We ran DD-PBE0 on HSE06 geometries on the Li_Ga–As_N complex in wurtzite gallium nitride (charge +1, spin 1/2, about C1 symmetry, nucleus: Ga with 4 N at 1.93 to 1.97 Å and 1 Li at 2.58 Å, 4.12 Å from the atom with the most spin) (remark: a lower, rearranged state exists; the isotropic part lacks core polarization) and found that its isotropic hyperfine parameter a(⁶⁹Ga) is -21.6 MHz and its dipolar hyperfine coupling T(⁶⁹Ga) (A∥ = A_iso + 2T) is 1.92 MHz.